DFT results

Formula	Space group	Case	Functional	Remark	Result
calcium fluoride	Fm-3m	Ta at an interstitial site (Ta<sub>i</sub>)	DFT (r2SCAN)	the spin is unsure; a lower state may be missing	unpaired electrons (charge -1) 2
gallium zinc oxide (amorphous, 1 Ga per 2 Zn)	-	O atom (bonded to 1 Ga and 3 Zn; 3.81 Å from the defect) at an O vacancy (charge +2; the missing O was bonded to 4 Zn; nearest metals Zn at 2.2 Å, Zn at 2.6 Å, Zn at 3.0 Å, Ga at 3.1 Å and Zn at 3.2 Å)	HSE06 on r2SCAN geometries	such values missed their lab check; a learned potential made the glass	quadrupole coupling C_Q of ¹⁷O 2.26 MHz
Si(001)-(2×1):H	-	reaction SiHCl3(g) + H* → SiHCl2* + HCl(g) (exchange with a surface group; the two bonds swap partners) at a surface Ge atom next to Ge, 2.36 nm² slab cell	rev-vdW-DF2//r2SCAN+rVV10	not checked against measurements	activation barrier (from the adsorbed state) 1.65 eV; transition-state energy (relative to the separated reactants) 1.34 eV; reverse barrier (from the adsorbed products) 1.10 eV; overall barrier (largest rise from any state to a later one, desorption included) 1.65 eV
first intermediate in the aqueous cleavage of the Si-O bond of SiF3-OSi(OSiH3)3 (a cluster model of SiO2) by acid hydrolysis with H3O⁺	-	3 further explicit waters, etchant at 1 mol/L, associative path; at this point: adduct	B3LYP-D4/C-PCM	-	Si-O distance (bond to the leaving group) 1.627 Å
freestanding (100)-oriented film of rocksalt MgO (Fm-3m, 8 cation layers thick)	-	2×2 surface unit cell, area 35 Å², H<sub>2</sub>O adsorbed on both sides, 4 on each	r2SCAN on r2SCAN+rVV10 geometries	the same calculation in r2SCAN+rVV10 missed its lab check	surface energy (mean of both faces, relative to the crystal and free H2O at 0 K) -0.47 J/m²; energy change from the bare film (per H2O taken up, negative if favorable) -0.859 eV
2H-aluminum nitride	-	Co-for-Al substitution (Co<sub>Al</sub>), neutral charge state, spin moment 4 μ<sub>B</sub>, defect density 1×10²⁰ cm⁻³	r2SCAN + T-matrix and Boltzmann transport	this method missed its lab check; leaves out scattering by the defect's spin or reorientation	mean phonon-defect scattering rate (2 THz) 0.37 ns⁻¹; mean phonon-defect scattering rate (3 THz) 3.1 ns⁻¹; mean phonon-defect scattering rate (4 THz) 34 ns⁻¹; mean phonon-defect scattering rate (6 THz) 130 ns⁻¹; mean phonon-defect scattering rate (8 THz) 72 ns⁻¹; mean phonon-defect scattering rate (12 THz) 77 ns⁻¹
amorphous InGaZnO4 (cooled at 270 K/ps)	-	H atom (neighbours Ga at 1.67 Å (which has 5 O), Zn at 1.79 Å (3 O); nearest O at 2.52 and 2.63 Å) at an O vacancy holding one H (charge +1; as H on metal; the missing O was bonded to 1 In, 1 Ga and 2 Zn; nearest metals Ga at 1.9 Å, In at 2.2 Å, Zn at 2.3 Å, Zn at 2.5 Å and Zn at 3.6 Å)	DFT (r2SCAN)	such values missed their lab check, which had only other elements; a learned potential made the glass; includes a lasting rearrangement of the glass	quadrupole coupling C_Q of ²H 0.074 MHz; field-gradient asymmetry η 0.08
N<sub>2</sub>_ads on tungsten (110)	-	-	RPBE//rev-vdW-DF2	the same calculation in rev-vdW-DF2 missed its lab check on binding energies	harmonic free energy of adsorption at 10 Pa (200 °C) 0.26 eV; harmonic free energy of adsorption at 10 Pa (300 °C) 0.50 eV; harmonic free energy of adsorption at 10 Pa (400 °C) 0.74 eV
IrAl(110) substrate with the CsCl-type structure and a thin melt-quenched TaN coating	-	layer loading 43 atoms per square nanometre, mean of 2 model structures, 101 Å² cell in plane	r2SCAN + Boltzmann transport	this method missed its lab check on pure metals; a learned potential made the layer; a wider cell would probably scatter more	diffuseness 1 - p of electron scattering (share of drift momentum lost, 0 if specular) 0.383; added resistivity times thickness per surface of a thick film (averaged over current directions) 16.63 μΩ cm nm; added resistivity times thickness per surface of a thick film (current along [001]) 9.78 μΩ cm nm; added resistivity times thickness per surface of a thick film (current along [1-10]) 23.26 μΩ cm nm
bilayer of H-WSTe (Te-W-S from the bottom) on MoSe2 sliding from AbA BcB to AbA CaC stacking	-	stacking order: bottom → top, anions: uppercase, in-plane lattices: strained to match	DFT (LDA)	not checked against measurements	lattice constant 3.272 Å; change in the electrostatic potential step (vacuum above minus below) 98.7 mV; switchable 2D polarization (half the magnitude of the change in the vertical dipole per area) 0.437 pC/m; sliding barrier (out of AbA CaC stacking) 25.27 meV per unit cell; sliding barrier per area (out of AbA CaC stacking) 2.726 meV/Å²; sliding barrier (out of AbA BcB stacking) 12.73 meV per unit cell
vapor-phase conversion of Co(CH<sub>2</sub>CHCH<sub>2</sub>)(CO)<sub>3</sub> and SiH<sub>2</sub>Cl<sub>2</sub> into CoH(CO)<sub>3</sub> and SiHCl<sub>2</sub>CH<sub>2</sub>CHCH<sub>2</sub> by exchange of ligands	-	-	ωB97M-V//ωB97X-D3(BJ)	-	Eckart tunneling factor at the highest transition state (100 °C) 1; Eckart tunneling factor at the highest transition state (200 °C) 1; Eckart tunneling factor at the highest transition state (300 °C) 1; Eckart tunneling factor at the highest transition state (400 °C) 1
bare Ru(0001) versus amorphous SiO2 with 4.1 OH per nm²	-	initial uptake of tricarbonyl(trimethylenemethane)ruthenium after the inhibitor acetylacetone (enol) (100 Pa; a layer with a one-molecule gap in each cell wherever it stays), precursor at 10 Pa	transition-state theory on optB88-vdW//r2SCAN+rVV10 (no better than guessing on published processes)	r2SCAN+rVV10 missed its lab check on sticking probabilities; first steps on ideal surfaces, not a film's selectivity; one patch of a glass that a learned potential made; the reference surface relaxed to a lower form; the slab has a lower form; this approach missed its lab check on selectivity; uptake on Ru(0001) is rough	log10 of the uptake rate on Ru(0001) over that on SiO2 (150 °C) 4.6